Calculated properties

Q: What does PBEsol give for Au₂Hf (I4/mmm, no. 139)?
A: The volume is 17.9 Å³ per atom.

Q: What does MACE-MPA-0 (machine-learned potential) give for NiPd₅ (P-62m, no. 189)?
A: The formation energy is 0.04 eV per atom.

Task: estimate the r2SCAN result for Zn₂BeCaS₄ (I-42m, no. 121).
Answer: onset of strong absorption (10 per μm) 3.935 eV, reflectance at 589 nm 17.28 %, refractive index at 589 nm 2.423, extinction coefficient at 589 nm 0.000, refractive index at 193 nm 2.265 and extinction coefficient at 193 nm 1.852

Task: estimate the N12 result for PbCd2Te3 (P3m1).
Answer: volume 38.4 Å³ per atom

Q: What does PET-OMAD-S (machine-learned potential) give for Cu₂GeP₂ (I-42d, no. 122)?
A: The lowest optical phonon at the zone centre (negative if imaginary) is -81.42 cm⁻¹.

Q: What does PET-OMat-S (machine-learned potential) give for HgPb₃Te₄ (C2/c, no. 15) (P1 atomic arrangement with 42% mixed pairs)?
A: The transverse speed of sound in a polycrystal is 1.275 km/s and the elastic Debye temperature is 128.6 K.

Q: What does r2SCAN give for SnZrPb₂O₆ (Pm, no. 6)?
A: The electron effective mass is 0.42 electron masses.

Task: estimate the PET-MAD-S 1.6+D3(BJ) (machine-learned potential) result for PN₂Cl₅ (P1, no. 1).
Answer: formation energy -0.60 eV per atom

Task: estimate the HSE06 result for Cd₂MgTe₃ (Cc, no. 9) (uniaxial [010] strain of +0.5%).
Answer: volume 34.8 Å³ per atom

Task: estimate the PET-MAD-S 1.6 (machine-learned potential) result for Cd₂MgCaBa₂N₂As₂ (Cm, no. 8).
Answer: formation energy -0.74 eV per atom

Q: What does MACE-MPA-0 (machine-learned potential) give for RhMnZr₂ (Immm, no. 71)?
A: The bulk modulus is 127 GPa.

Q: What does r2SCAN+rVV10 give for MoW₂NbS₈ (P3m1, no. 156)?
A: The volume is 18.4 Å³ per atom.